PBE gives half-Heusler yttrium platinum bismuth (+2% strain applied along the [111] axis) an E(ε) − E(0) of 3.115 meV/atom and a longitudinal stress in uniaxial tension (+) or compression (−) of 2.031 GPa.